Simulation summary

[r²SCAN+U] Cu6ThO8 (Fm-3m): gain of the lowest order found, collinear or not, over the try's own = 1.3 meV per magnetic atom, gain of a non-collinear order with the crystal held = 3.4 meV per magnetic atom, angle between the nearest spins that lie on no one line = 120 °, gain of a non-collinear order over the lowest collinear one = 1.3 meV per magnetic atom, gain of a non-coplanar order over the lowest flat or collinear one = 1.1 meV per magnetic atom, lead of the lowest order, collinear or not, over parallel spins = 55 meV per magnetic atom